Task: estimate the DFT (PBEsol) result for Br2Cl4Tl2Zr [C2/m, no. 12].
Answer: transverse speed of sound in a polycrystal 0.756 km/s and elastic Debye temperature 82.57 K

Task: estimate the SevenNet-0+D3(BJ) (machine-learned potential) result for Al4As4KO2Rb3 [P1, no. 1].
Answer: transverse speed of sound in a polycrystal 1.847 km/s and elastic Debye temperature 213.1 K

Task: estimate the DFT (PBEsol) result for ZrTaPtGe2 [Cm].
Answer: transverse speed of sound in a polycrystal 2.064 km/s and elastic Debye temperature 270.1 K

Q: What does MACE-MPA-0 (machine-learned potential) give for CoCuSn3 [P63mc, no. 186]?
A: The transverse speed of sound in a polycrystal is 1.989 km/s and the elastic Debye temperature is 245.1 K.

Q: What does MACE-MPA-0 (machine-learned potential) give for Cr7Mo4Ta2V2W [I-42m, no. 121]?
A: The transverse speed of sound in a polycrystal is 3.014 km/s and the elastic Debye temperature is 416.7 K.

Task: estimate the DFT (PBEsol) result for Co2NiPt3 [P-3m1, no. 164].
Answer: transverse speed of sound in a polycrystal 2.630 km/s and elastic Debye temperature 372.0 K

Q: What does PET-OMAD-S (machine-learned potential) give for C4Mo3N2Ta3 [P2, no. 3]?
A: The transverse speed of sound in a polycrystal is 4.125 km/s and the elastic Debye temperature is 621.5 K.

Q: What does MACE-MPA-0 (machine-learned potential) give for ZnCdSn2As4 [I-4]?
A: The transverse speed of sound in a polycrystal is 1.884 km/s and the elastic Debye temperature is 208.0 K.